DFT results

Formula; Symmetry; System; Method; Remark; Result
amorphous InGaZnO_x (In/Ga/Zn molar ratio 3/1/1); -; hydroxyl's O at interstitial H (charge +1); LAK ΔSCF on r2SCAN geometries; "a learned potential made the glass; some sites aren't minima in HSE06; some sites include a lasting rearrangement of the glass"; 1σ of the O 1s CLS (N = 32 sites) 0.37 eV
the gas-phase protolysis SiClF(CH3)2 + HF → SiClF2CH3 + CH4; -; -; PW6B95-D3(BJ)//ωB97X-D3(BJ); the same calculation in ωB97M-V missed its lab check on activation energies; 298 K activation enthalpy for the singlet channel measured from the separated-reactant asymptote 136.1 kJ/mol
monoclinic zirconia; -; H-Y pair (H_i–Y_Zr), charge -1, spin 1/2, about C1 symmetry, nucleus: Zr with 7 O at 2.14 to 2.26 Å and 1 H at 2.35 Å, with the most spin; r2SCAN on HSE06 geometries; this charge is never the stable one; integrated spin magnetization in the atom's Voronoi volume 0.322 electrons
bare Au(111); -; ordered monolayer of the phosphonic acid C6H7O3P (R-PO(OH)2 → RPO3* + H2, R = phenyl); optB88-vdW on rev-vdW-DF2 geometries; "not checked against measurements; without the herringbone reconstruction; a small difference, which magnifies errors"; "reaction energy per additional molecule as coverage goes from 3.43 to 3.92 nm⁻² (negative if favourable) 0.4 eV; reaction energy per additional molecule as coverage goes from 3.92 to 4.58 nm⁻² (negative if favourable) 0.4 eV"
Ca and Si co-doped wurtzite GaN (16.7% and 16.7% of cation sites, respectively); -; (0001) film, equibiaxial strain 0%, one SQS realization, cell contents Ga32Ca8Si8N48; PBEsol; not checked against measurements; "lattice parameter a 3.238 angstrom; unit-cell edge c 5.211 angstrom"
wurtzite zinc oxide; P63mc, no. 186; N-Li pair (N_O–Li_Zn), lowest-energy configuration for each charge state; HSE06; not checked against measurements; "relaxation volume of the defect with charge -1, electron chemical potential at the VBM -0.6 Å3; defect relaxation volume in charge state -1 at EF = E_CBM -3.2 Å3; biaxial strain coefficient of the formation energy ((001) plane, tensile strain positive) in charge state -1, Fermi energy at the valence-band maximum -8 meV/%; dE^f/dε under [100] uniaxial tension, charge state -1, EF = EV -2 meV/%"
wurtzite aluminum nitride; P63mc, no. 186; Y-Sc pair (Y_Al–Sc_Al), charge -1, spin 1/2, about C1 symmetry, nucleus: Al with 4 N at 1.85 to 1.90 Å, 3.16 Å from the atom with the most spin; DD-PBE0 on HSE06 geometries; -; "aluminum-27 nuclear quadrupole coupling eQV_zz/h -2.96 MHz; integrated spin magnetization in the atom's Voronoi volume 0.006 electrons"
α-quartz SiO2; P3221; S on O's site next to Zr on Si's site, charge -1, spin 1/2, about C1 symmetry; r2SCAN on HSE06 geometries; -; "total spin-up minus spin-down population of the O atoms 0.25 electrons; total spin-up minus spin-down population of the S atoms 0.06 electrons; total spin-up minus spin-down population of the Si atoms 0.07 electrons; total spin-up minus spin-down population of the Zr atoms 0.62 electrons"
amorphous InGaZnO_x (In/Ga/Zn molar ratio 5/1/6); -; "Zn atom (bonded to 4 O; 3.81 Å from the defect) at interstitial H (charge -1; as H on metal; nearest metals Zn at 1.6 Å, Zn at 1.7 Å, In at 3.1 Å, In at 3.4 Å and Zn at 3.4 Å)"; r2SCAN; "not checked against measurements; a learned potential made the glass; usually not the lowest form at this charge; includes a lasting rearrangement of the glass; without the cell's charged background, about 0.2 eV higher per unit of positive charge; with the core hole its sign may differ"; "ΔEB(Zn 1s, initial state) with respect to the pristine-film Zn average 0.36 eV; initial-state Zn 1s core-level shift (CLS) from the same atom's binding energy in the pristine structure 0.13 eV"
bixbyite In2O3; Ia-3; Mg on In's site, on the In site with 6 O neighbours at a mean 2.19 Å, net spin 2 μB at charge +1 and 1 μB at charge 0; HSE06; "the same atoms are lower as another defect; the host also self-traps holes; such energies were too low in their lab check"; Franck-Condon photoionization energy for hole release from charge +1 1.58 eV
first transition state in the aqueous cleavage of the Si-Ge bond of Si(GeH3)2(OH)-GeH3 (a cluster model of SiGe) by F⁻ with NH4⁺; -; "3 further explicit waters, etchant at 1 mol/L, its parts already together, associative path; at this point: Si-F forms"; B3LYP-D4/C-PCM; the vibrations don't confirm a saddle; "distance between the central Si and the leaving Ge 2.397 angstrom; forming Si–F bond distance 2.442 angstrom; angle between the incoming and leaving groups at the reaction center 82 deg"
Mo(110) with a (2×1) half-layer of O in threefold hollows; -; band of the symmetric Mo-O stretch of O bonded to three Mo (8 modes per cell), 1.1 nm² supercell; rev-vdW-DF2; -; average length of the bonds undergoing the stretching vibration 2.053 angstrom
anatase titanium dioxide; -; N-Al pair (N_O–Al_Ti), charge +1, spin 1/2, about Cs symmetry, nucleus: Ti with 5 O at 1.87 to 2.02 Å and 1 N at 1.95 Å, 1.95 Å from the atom with the most spin; PBEsol on HSE06 geometries; -; "⁴⁷Ti isotropic hyperfine coupling constant 5.00 MHz; ⁴⁷Ti anisotropic hyperfine coupling b (A∥ = a + 2b) 1.00 MHz; nuclear quadrupole coupling constant CQ of ⁴⁷Ti 31.3 MHz; integrated spin magnetization in the atom's Voronoi volume 0.034 electrons"
alpha-alumina; -; oxygen divacancy (V_O–V_O), spin magnetic moments of 1 and 0 μB in charge states +1 and 0, respectively; r2SCAN; such energies were too low in their lab check; "vertical photoluminescence energy for electron capture at charge +1 2.43 eV; Franck-Condon photoionization energy for electron release from charge 0 4.75 eV; vertical transition energy for radiative hole capture, initial charge state 0 2.41 eV; Franck-Condon photoionization energy for hole release from charge +1 4.72 eV"
Ga-Zn-O in the amorphous phase (Ga:Zn at. ratio 5:1); -; "O atom (bonded to 2 Ga and 1 Zn; 3.49 Å from the defect) at an O vacancy (charge 0; the missing O was bonded to 3 Ga; nearest metals Ga at 1.5 Å, Ga at 1.6 Å, Ga at 2.3 Å, Ga at 3.4 Å and Ga at 3.4 Å)"; r2SCAN; "such values missed their lab check; a learned potential made the glass"; "¹⁷O QCC (C_Q) 4.21 MHz; quadrupolar asymmetry parameter ηQ 0.87"
interstitial H in amorphous In-Sn-Zn oxide (In:Sn:Zn = 3:1:2); -; mean over samples; DD-PBE0 + transition-state theory with r2SCAN prefactors; "a learned potential made the glass; the activation energy is too high, to judge by measurements on In-Ga-Zn oxides"; "trap-limited defect diffusivity at 100 °C as log10(D in cm²/s), EF at the CBM, trapping in charge state -1 -16.7; trap-limited defect diffusivity at 200 °C as log10(D in cm²/s), EF at the CBM, trapping in charge state -1 -13.6; trap-limited defect diffusivity at 300 °C as log10(D in cm²/s), EF at the CBM, trapping in charge state -1 -11.6; trap-limited defect diffusivity at 400 °C as log10(D in cm²/s), EF at the CBM, trapping in charge state -1 -10.2"
diamond cubic Si; Fd-3m; Au on Si's site next to Te on Si's site, charge 0, spin 1/2, about Cs symmetry, nucleus: Si with 4 Si at 2.32 to 2.36 Å, 3.84 Å from the atom with the most spin, mean of 2 alike; DD-PBE0 on HSE06 geometries; -; integrated spin magnetization in the atom's Voronoi volume 0.019 electrons
amorphous-phase GeO2; -; one H2O molecule, energetically preferred site in one glass model, centered 2.5 Å from the nearest atom of the unperturbed network, closest approach H–O at 2.04 Å; rev-vdW-DF2 on r2SCAN+rVV10 geometries; "not checked against measurements; a learned potential made the glass"; incorporation energy relative to the isolated gas species (negative if bound) -1.21 eV
Al(C2H5)3 adsorbed on Al/Ni-terminated NiAl(110) precovered with 1.2 iPr-amd per nm²; -; 1.64 nm² cell, iPr-amd: N,N'-diisopropylacetamidinate; optB88-vdW//rev-vdW-DF2; "the same calculation in rev-vdW-DF2 missed its lab check on clean surfaces; the layer rearranges into a higher form than its reference, and a lower one may exist; the clean surface's cell may differ in width"; change in adsorption energy relative to the clean surface (positive = weaker binding) 0.40 eV
AlHI2 adsorbate on Al/Cu-terminated θ-phase CuAl2(101); -; -; detailed balance with unit sticking on r2SCAN+rVV10//rev-vdW-DF2; the same calculation in rev-vdW-DF2 missed its lab check on binding energies; "log10 k_des (s⁻¹) at 200 °C -4.1; log10 k_des (s⁻¹) at 300 °C -0.5; log10 k_des (s⁻¹) at 400 °C 2.0"
initially clean hexagonal La2O3(0001) slab in which 3.3 O nm⁻² have each been replaced by 2 F; -; reaction O(surface) + 2 HF(g) → 2 F(surface) + H2O(g), surface unit cell of 1.20 nm²; rev-vdW-DF2//r2SCAN+rVV10; "not checked against measurements; a rebuilt layer, which a real surface needn't reach"; "average reaction energy from zero to this coverage -2.97 eV; mean energy of reaction for raising the coverage from 1.7 per nm² to this value -3.56 eV"
amorphous InGaZnO_x (In/Ga/Zn molar ratio 3/2/1); -; O atom (bonded to 1 In, 1 Ga and 1 Zn at 1.84 to 2.05 Å), undefected host, quenched structure no. 5; r2SCAN; "such values missed their lab check; a learned potential made the glass"; "¹⁷O QCC (C_Q) 5.43 MHz; quadrupolar asymmetry parameter ηQ 0.69"
ordered Hf0.5Zr0.5O2; Pc, no. 7; H-Ta pair (H_i–Ta_Hf), spin state with total moment 1 μB for defect charge -1 and 0 μB for defect charge -2, metastable form of the defect at charge -1; DD-r2SCAN; -; "mass-weighted displacement ΔQ between charge states -1 and -2 4.51 amu^½ Å; peak atomic displacement for the -1/-2 charge-state pair 0.34 angstrom"
an O vacancy near the interface of amorphous HfO2 on amorphous SiO2; -; 0.3 Å into the amorphous SiO2 from interface 2, total charge +1, reaction: H in the O vacancy → the vacancy + H on a nearby anion; r2SCAN + transition-state theory with a kT/h prefactor; "one path at one site in one model; not checked against measurements"; "log10 kf (kf in s⁻¹, ZPE-corrected) at 125 °C -16.0; log10 kf (kf in s⁻¹, ZPE-corrected) at 400 °C -4.0"